Simulation summary

Crystal  System  Theory  Remark  Bader charge of Hf (ground state) [e]  Bader charge of Hf (with the core hole, counting its charge) [e]
a-HfO2 functionalized with OH at 6.7 groups/nm²  surface Hf atom (bonded to 6 O, and to O of the adsorbate; 3.2 Å below the adsorbate-free surface's top heavy atom) beside intact adsorbed SiMe3(OMe), coverage 0.84 per nm²  r2SCAN on r2SCAN+rVV10 geometries  one small patch, and a learned potential made the glass  2.64  2.79